| Compound | Space group | Theory | Reflectivity for light of wavelength 450 nm [%] | Reflectivity for light of wavelength 550 nm [%] | Reflectivity for light of wavelength 633 nm [%] | Reflectivity for light of wavelength 650 nm [%] |
|---|---|---|---|---|---|---|
| ordered CuSiAs0.5P1.5 | C2, monoclinic | r²SCAN | 29 | 14 | 25 | 31 |